First-principles data

| Compound | Symmetry | Theory | Remark | Result |
|---|---|---|---|---|
| Y2MgSe4 spinel | - | HSE | - | calculated least direct gap 2.17 eV; calculated band gap with spin-orbit coupling 2.02 eV; calculated least direct gap with spin-orbit coupling 2.02 eV |
| C13H23BrO | P2_1 | r2SCAN+rVV10 | - | calculated least direct gap 4.37 eV |
| AlPS4 | I-4 | r²SCAN | - | calculated least direct gap 3.00 eV |
| SnBS3 | P21/c | HSE | - | calculated least direct gap 2.43 eV; calculated band gap with spin-orbit coupling 2.38 eV; calculated least direct gap with spin-orbit coupling 2.41 eV |
| K4HgP2 | R-3m | HSE | - | calculated least direct gap 1.77 eV; calculated band gap with spin-orbit coupling 1.70 eV; calculated least direct gap with spin-orbit coupling 1.75 eV |
| RaSrBr4 | R-3m | r2SCAN+rVV10 | - | calculated least direct gap 4.99 eV; calculated band gap with spin-orbit coupling 4.65 eV |
| Ca2Ta2O7 | Cmc2_1 | HSE | - | calculated least direct gap 4.72 eV; calculated band gap with spin-orbit coupling 4.57 eV; calculated least direct gap with spin-orbit coupling 4.70 eV |
| Rb3TmNb2O8 | P-3m1 | HSE | 4f levels left out | calculated least direct gap 6.09 eV |
| C7H7CuINO2 | P2_1/c | HSE | - | calculated least direct gap 1.97 eV; calculated band gap with spin-orbit coupling 1.91 eV; calculated least direct gap with spin-orbit coupling 1.91 eV |
| Cs2TeS2 | Cmc2_1 | HSE | - | calculated least direct gap 2.10 eV; calculated band gap with spin-orbit coupling 2.06 eV; calculated least direct gap with spin-orbit coupling 2.09 eV |
| TlTi2F7 | Cmmm | HSE | - | calculated least direct gap 3.16 eV; calculated band gap with spin-orbit coupling 3.16 eV |
| Tl2SrSiO4 | Pmn2_1 | HSE | - | calculated least direct gap 1.90 eV; calculated band gap with spin-orbit coupling 1.64 eV; calculated least direct gap with spin-orbit coupling 1.84 eV |